- polar Pca2₁ HfO₂ with cation-site fractions of 12.5% La and 12.5% Ta, stress-free, one quasi-random Hf24La4Ta4O64 cell, single domain, axis 1 the long one and 3 along the polarization as counted from fluorite: r²SCAN+rVV10 (remark: the polar phase is strongly distorted) clamped-ion piezoelectric constant e33 0.45 C m⁻², piezoelectric tensor component e33, internal-displacement contribution -3.16 C m⁻², C33 (clamped-ion) 440 GPa
- Si(100)-(2×1), with one H on each dimer atom, reaction Si-H* + RuCpEt(CO)2 → Si-RuEt(CO)2* + CpH (RuCpEt(CO)2 = dicarbonyl(cyclopentadienyl)(ethyl)ruthenium), 1.18 nm² cell, gas at 10 Pa: transition-state theory on r²SCAN+rVV10 (remark: this method missed its lab check on sticking probabilities) Arrhenius activation energy at 250 °C, relative to the adsorbed state 1.79 eV, log10 of the pre-exponential factor for the reaction from the adsorbed state in s⁻¹ at 250 °C 13.3, log k (base 10, k in s⁻¹) for the surface reaction from the adsorbed state at 250 °C -4.0, decadic logarithm of the reverse reaction rate constant, k in s⁻¹, at 250 °C 6.9, log10 γ (γ = reaction probability per collision) at 250 °C -17.6
- clean TiN(100) surface, reaction Ru(tmm)(CO)3 → Ru(tmm)(CO)2* + CO* (Ru(tmm)(CO)3 = tricarbonyl(trimethylenemethane)ruthenium) at a full inhibitor layer of trimethoxy(propyl)silane (bound by Si(nPr)(OMe)3 → SiC5H13O2* + CH3O*; 1.7 per nm²), less one molecule per cell,, 1.78 nm² cell, gas at 10 Pa: transition-state theory on optB88-vdW//r²SCAN+rVV10 (remark: not checked against measurements; the product can fall back, so it assumes a further step that takes 1 s; with estimated vibrations) log10(net TOF / s⁻¹) at 150 °C, without competing reactions -6.5, log10(net TOF / s⁻¹) at 250 °C, without competing reactions -5.4, log10(net TOF / s⁻¹) at 350 °C, without competing reactions -6.5
- solid C11H23ClGeN2 (SMILES CC(C)[N]1C(C(C)(C)C)=[N+](C(C)C)[Ge-]1[Cl]), molecular crystal, space group C2/c, 4 formula units per primitive cell, an ordered model of a disordered crystal: r²SCAN-D4//rev-vdW-DF2 (remark: the same calculation in rev-vdW-DF2 missed its lab check on differences between like compounds) magnitude of the static lattice energy (vibrations neglected) 98.4 kJ mol⁻¹, heat of sublimation at 298 K (approximated as static energy − 2RT) 93.4 kJ mol⁻¹, D4 vdW part of the vibrationless sublimation energy 59.0 kJ mol⁻¹
- gas-phase dissociative ionization e⁻ + AuCl(PMe3) → Au(PMe3) + Cl⁺ + 2 e⁻: PBE0-D3(BJ)//ωB97X-D3(BJ) (remark: not checked against measurements) thermochemical onset at 0 K 17.62 eV
- non-polar orthorhombic (Pbcn) HfO2 with Gd on 6.25% of the cation sites and Ta on 6.25% of the cation sites, stress-free, one quasi-random Hf28Gd2Ta2O64 cell: HSE06 on r²SCAN+rVV10 geometries (remark: not checked against measurements) ΔE relative to the polar Pca2_1 phase -7.1 meV per formula unit
- baddeleyite-type HfO₂, Hf-site Mg (MgHf), net spin 1 μB at charge +1 and 0 μB at charge 0: DD-r²SCAN + one-dimensional multiphonon theory with HSE06 coupling (remark: the same atoms are lower as another defect; the host also self-traps holes; from an extrapolated curve; near or past the s-wave limit, so it only shows fast capture; such values missed their lab check badly, and real capture can be far faster) direct multiphonon hole capture cross-section at 300 K, charge state 0 1.9e-13 cm²
- 4-formula-unit perovskite SrTiO₃ cell containing 2 Er in place of Ti and 1 vacant O site, lowest arrangement found, stress-free, space group Pm, pseudocubic axes a ≤ b ≤ c: PBEsol on r²SCAN+rVV10 geometries (remark: not checked against measurements) mean Sr Born charge Z* parallel to a 2.29 e, average Born effective charge of Sr along the b axis 2.58 e, mean Sr Born charge Z* parallel to the c axis 2.58 e, mean Ti Born charge Z* parallel to a 5.33 e, average Born effective charge of Ti along the b axis 5.36 e, mean Ti Born charge Z* parallel to the c axis 3.43 e
- (-111)-oriented monoclinic ZrO₂ after surface hydroxylation (4.5 × 10¹⁴ OH/cm² in bridging sites), O atom (in C5H7O2; bonded to C, and to 2 Zr of the surface) of reacted acetylacetone (enol) (split into C5H7O2 (on Zr) and H (on O)), coverage 0.75 per nm²: PBEsol ΔSCF on r²SCAN+rVV10 geometries (remark: its lab check passed, but had no case like this; other products may be lower) EB(O 1s) (adsorbate-free surface E_vac = 0, calibrated to one experimental line) 536.52 eV, oxygen 1s core-electron binding energy shift (ΔCEBE) from the same level in the substrate 1.69 eV
- amorphous indium gallium zinc oxide with an atomic ratio of In:Ga:Zn = 10:1:1, O atom (bonded to 3 In; 1.69 Å from the defect) at interstitial H (charge -1; as a hydroxyl; nearest metals In at 2.6 Å, In at 2.6 Å, In at 2.6 Å, In at 2.7 Å and In at 3.4 Å): LAK on r²SCAN geometries (remark: such values missed their lab check; a learned potential made the glass; it may ionize in a larger cell; metals trap two of the electrons, and in HSE06 such forms are almost never as stable as charge +1; the sign means little, as η is near 1) ¹⁷O NMR quadrupolar coupling parameter C_Q 3.74 MHz
- amorphous MoO₃ with 4.1 OH/nm² (model of the native oxide on Mo), reaction butanal → butanal* (bound by its C and its O), 1.46 nm² cell, gas at 10 Pa: transition-state theory on rev-vdW-DF2//r²SCAN+rVV10 (remark: this method missed its lab check on sticking probabilities; a lower path may exist; one patch of a glass that a learned potential made; the product can fall back, so it assumes a further step that takes 1 s; with estimated vibrations) log10(net TOF / s⁻¹) at 150 °C, without competing reactions -9.7, log10(net TOF / s⁻¹) at 250 °C, without competing reactions -10.6, log10(net TOF / s⁻¹) at 350 °C, without competing reactions -11.3, log10(net TOF / s⁻¹) at 450 °C, without competing reactions -11.7
- α-quartz SiO₂, Ag at an interstitial site (Agᵢ), in its lowest form at each charge: r2SCAN (remark: a doubtful state; not checked against measurements) relaxation volume ΔV_rel of the -1 charge state, Fermi energy at the valence band edge 44.8 Å^3, charge-state -1 relaxation volume, Fermi level pinned to the conduction band edge 29.9 Å^3, dΔE_f/dε for (001) in-plane biaxial strain (positive in tension), q = -1, εF = 0 at the VBM -190 meV/%, strain sensitivity of the defect formation energy under [100] uniaxial tensile stress, signed minimum over orientations (q = -1, Fermi level at VBM) -115 meV/%, upper limit over orientations of the formation energy vs. tensile strain slope, uniaxial stress along [100], charge -1, Fermi energy at the valence band edge -21 meV/%